Compound; System; Functional; Calculated band gap [eV]
Co2PtAl3; (110) film, about 8 Å thick (on the ordered crystal's own axes), with Si for the outermost Al; HSE06 hybrid DFT; 0.0